We ran r²SCAN+rVV10 on an F atom (bonded to 2 Cu of the surface; one of 2 alike) of reacted F2 (split into 2 × F (on Cu)) on bare (100)-oriented copper surface (coverage 0.99 per nm²) (remark: other products may be lower) and found that its bond length between adsorbate F and surface Cu is 1.93 Å and its height relative to the topmost heavy atom of the surface before adsorption is 1.5 Å.